Simulation summary

At the r2SCAN level, Ti4SnSb2 (space group I-42d, tetragonal) shows a Ti-projected spin moment magnitude from a calculation with spin-orbit coupling of 0.47 Bohr magnetons.
According to r2SCAN, Y2ScP3 (space group P-3m1, trigonal) has a real permittivity ε′ at 633 nm of 8.0 and an optical dielectric constant (imaginary part, 633 nm) of 11.
According to r2SCAN+U+rVV10, K4MnCl6 (space group Im-3m, cubic) has an enthalpy of formation of -2.03 eV/atom.
At the r2SCAN+U level, Bi2CoFeO6 (space group P4mm, tetragonal) shows a largest sphere-integrated spin magnetisation of 3.70 Bohr magnetons.
According to r2SCAN, CaRhPtGe2 (space group I-4m2, tetragonal) has a reflectivity at 450 nm of 41 %, a reflectivity at 550 nm of 45 %, a reflectivity at 633 nm of 55 % and a reflectivity at 650 nm of 56 %.
According to r2SCAN+rVV10, CsHg3Cl7 (space group C2/m, monoclinic) has an average Bader charge of Cs of 0.87 e, an average Bader charge of Hg of 0.90 e and an average Bader charge of Cl of -0.51 e.
At the r2SCAN+rVV10 level, Ra2HfSe2S2 (space group I4/mmm) shows an energy above the ground-state hull of 0.0 meV atom⁻¹, a cohesive energy of 5.26 eV/atom, a calculated density of 6.81 g/cm³ and an energy of formation including the spin-orbit interaction of -2.170 eV/atom.
At the r2SCAN+rVV10 level, C4H21NO6 (space group P21/m, monoclinic) shows a calculated minimum vertical gap between the valence and conduction bands of 5.08 eV.
According to r2SCAN+rVV10, TlSnAsF6 (space group P3, trigonal) has an electron DOS mass m_de of 4.3 m_0, an effective density of states at the conduction band edge at 300 K of 2.2e+20 per cm³, an energy separation to the next conduction band of 1.02 eV, an effective mass of holes of 4.5 m_0, a m*_DOS,h of 6.1 m_0 and a hole effective density of states (Nv) at 300 K of 3.8e+20 per cm³.
According to r2SCAN, CoPtZn2 (space group P4/mmm) has a mean Bader basin volume V_Bader of Co of 11.8 Å3, a mean Bader basin volume V_Bader of Pt of 19.2 Å3 and a mean Bader basin volume V_Bader of Zn of 11.1 Å3.
At the r2SCAN level, ZrAgAl (space group Pnma) shows a volume-normalised absorption cross-section of a small spherical particle in water over 400–700 nm of 18 μm²/μm³ and a volume-normalised absorption cross-section of a small spherical particle in water over 700–1350 nm of 4.9 μm²/μm³.
According to r2SCAN, pyrite-type RhTe2 has a compression modulus of 103 GPa.
According to r2SCAN, YPd2CuAl4 (space group R-3m) has a L* value of 76, a CIELAB a* (+ red, − green) of 0.00, a CIE 1976 b* coordinate of 6 and a chroma C* of 6.
According to r2SCAN, CaIn5 (space group Immm, orthorhombic) has an elastic modulus c44 of 17.5 GPa, an elastic modulus c55 of 12.9 GPa and an elastic modulus c66 of 11.4 GPa.
According to r2SCAN, Ca2Pd6Sn (space group C2/m, monoclinic) has an ω_p of 3.47 eV, a r.m.s. Fermi speed of 5.58 ×10⁵ m/s, a product of electrical resistivity ρ and carrier mean free path λ of 23.7 ×10⁻¹⁶ Ω m², a lowest Drude plasma frequency of 3.21 eV, a maximum plasma energy ħω_p of 3.89 eV and a ρλ product along the best axis of 19.1 ×10⁻¹⁶ Ω m².
According to r2SCAN+rVV10, La2NI3 (space group C2/m, monoclinic) has an electron effective mass parallel to the layers of 1.3 m_0, an electron DOS mass m_de of 1.4 m_0, an effective density of states at the conduction band edge at 300 K of 4.1e+19 per cm³, an energy separation to the next conduction band of 1.11 eV, an effective mass of holes of 3.0 m_0 and an in-plane hole effective mass m*_h,∥ of 2.2 m_0.